DFT results

* MoNbTe4 (space group P-6m2), Fe substituting for Mo, 1 in 4: rVV10 N(E) within ~0.4 eV of E_F 0.614 states/eV per atom, degree of spin polarisation around E_F 10.28 %, net magnetic moment of the simulation cell (spin only) 1.415 Bohr magnetons, maximum atom-resolved spin moment 1.791 Bohr magnetons
* Li₂Se (space group Immm, no. 71), neutral copper interstitial (Cuᵢ), under +0.5% of biaxial strain in the (110) plane, 24-atom cell, Li-rich: GGA-PBE formation energy E_f 2.4 eV
* ordered In₀.₈Ga₀.₂As (space group Cm, no. 8), neutral indium monovacancy (VIn) (site 3 of 4), 30-atom cell: GGA-PBE net magnetic moment of the simulation cell (spin only) 1.061 Bohr magnetons, maximum atom-resolved spin moment 0.119 Bohr magnetons
* ordered Zn₀.₅Cd₀.₅S (space group P4̄m2, no. 115): GGA-PBEsol θ_D from elastic constants 273.9 K